Crystal, System, Method, Remark, E_seg relative to a substitutional site in bulk Cu (negative if bound) [eV]
"grain-boundary Mn in fcc Cu (Σ9 asymmetric tilt, planes (111)/(-1-15), axis [1-10])", "solute replacing Cu at 1.2 Å from the GB plane, coverage of 1 atom per 1.00 nm²", DFT-r2SCAN, this method missed its lab check, -0.17